Computed values

Calculations on the surface reaction CCCC_ads → CCC_ads + C_ads over Ru(10-15) with harmonic transition-state theory on RPBE//rev-vdW-DF2 yield a log10 k_f(200 °C) in s⁻¹ of 2.3, a log10 k_f(300 °C) in s⁻¹ of 4.2, a log10 k_f(400 °C) in s⁻¹ of 5.6 and a log10 of the reverse reaction rate per site in s⁻¹ at unit coverages and 300 °C of 2.6. Calculations on the step in which adsorbed MoCl4 and adsorbed B react to give adsorbed MoCl3 and adsorbed BCl on Mo(321) with harmonic transition-state theory on RPBE//rev-vdW-DF2 (remark: a lower path, on which other bonds change too, may exist; a reactant or product has no intact minimum) yield a 200 °C forward rate constant per site at unit coverages, log10(k/s⁻¹) of 3.0, a 300 °C forward rate constant per site at unit coverages, log10(k/s⁻¹) of 4.6 and a 400 °C forward rate constant per site at unit coverages, log10(k/s⁻¹) of 5.7.